At the PET-OMat-S (machine-learned potential) level, I2 Nb5 Se24 Ta1 in No. 66 (remark: doubtful: the cell and its end members may not have kept one structure) shows a ΔH_mix relative to Nb3Se12I (P4/mnc) and Ta3Se12I (P4/mnc) of -2.48 meV per atom.
According to HISS, I1 Nb1 Se12 Ta2 in No. 114 (remark: doubtful: the cells may differ in a second way, such as a distortion that only some of them made, so their differences needn't come from the stated change) has a ΔH_mix relative to Nb3Se12I (P4/mnc) and Ta3Se12I (P4/mnc) of -6.518 meV per atom.